DFT results

- an extra F atom in amorphous Ta75Si25, mean over cells: r²SCAN (remark: not checked against measurements; a learned potential made the glass) ΔZPE of the permeation activation energy, from gas-phase F<sub>2</sub> 0.02 eV